Crystal; Case; Functional; Remark; Harmonic wavenumber of the band's lowest mode [cm-1]; Harmonic wavenumber of the band's highest mode [cm-1]; Harmonic wavenumber (as seen by a field normal to the surface) [cm-1]; Harmonic wavenumber (as seen by a field parallel to the surface) [cm-1]
Q³ α-cristobalite SiO2(101) surface (4.9 SiOH nm⁻²); band of the antisymmetric C-H stretch of CH3 bonded to Si (6 modes per cell) at the reacting site before the step O-SiMe3* + AlMe2(OiPr) → O-AlMe(OiPr)* + SiMe4 (earlier: SiMe3(NMe2) binds at O-H and loses NMe2 as HNMe2), supercell cross-section 1.6 nm²; r2SCAN+rVV10; such values missed their lab check in r2SCAN+rVV10; 3089; 3098; 3097; 3091